Computed values

At the TASK level, an Al vacancy near the interface of pseudomorphic Al0.5Ga0.5N on GaN(0001) (Ga-polar (0001) GaN/Al0.5Ga0.5N interface 1, 4.1 Å into the Al0.5Ga0.5N, site with 4 N bonds) (remark: one site in one model; one charge is only metastable; the defect moves or rebonds away from this site; not converged with the cell's size; the same calculation in HSE06 missed its lab check) shows a Fermi level position above the GaN VBM where the stable charge state changes between +4 and +3 of -0.48 eV.
At the r2SCAN meta-GGA level, interstitial O near the interface of SiO2 on the polar faces of GaN (0.1 Å into the GaN from interface 1, the Ga face, (0001), of GaN against SiO2, bonded to 2 Si at charge 0, bonded to 2 Ga at charge -2) (remark: one site in one model; the same calculation in HSE06 missed its lab check) shows a Fermi level position above the GaN VBM where the stable charge state changes between -1 and -2 of 1.61 eV.
At the HISS level, Si on Ga's site with added H near the interface of Al2O3 on GaN(0001) (3.5 Å deep in GaN, interface 1, Ga-face (0001) GaN/Al2O3) (remark: one site in one model; the passivant doesn't stay bonded at the defect; its depth differs with its charge; the same calculation in HSE06 missed its lab check) shows a Fermi level position above the GaN VBM where the stable charge state changes between +2 and 0 of 3.07 eV.
At the HISS level, an N vacancy near the Si3N4/GaN interface, polar faces of GaN (1.4 Å deep in GaN, interface 1, Ga-face (0001) GaN/Si3N4) (remark: one site in one model; a metastable level in HSE06; the same calculation in HSE06 missed its lab check) shows a Fermi level position above the GaN VBM where the stable charge state changes between +3 and +2 of 0.94 eV and a Fermi level position above the GaN VBM where the stable charge state changes between +2 and +1 of 0.78 eV.
According to TASK, an N dangling bond (backed by three Ga) with added F near the interface of HfO2 on GaN(0001) (1.2 Å into the GaN from interface 2, the N face, (000-1), of GaN against HfO2) (remark: one site in one model; a lower structure may be missing; the passivant doesn't stay bonded at the defect; the defect moves or rebonds away from this site; its depth differs with its charge; the same calculation in HSE06 missed its lab check) has a Fermi level position above the GaN VBM where the stable charge state changes between -1 and -2 of 0.66 eV.
At the HISS level, an O vacancy with 2 N in place of 2 O beside it near the interface of Al2SiO5 on GaN(0001) (0.8 Å into amorphous Al2SiO5 from interface 1 (Ga face, (0001), of GaN)) (remark: one site in one model; includes a wider rearrangement of the stack; its depth differs with its charge; the same calculation in HSE06 missed its lab check) shows a Fermi level position above the GaN VBM where the stable charge state changes between 0 and -1 of 3.22 eV and a Fermi level position above the GaN VBM where the stable charge state changes between -1 and -2 of 3.48 eV.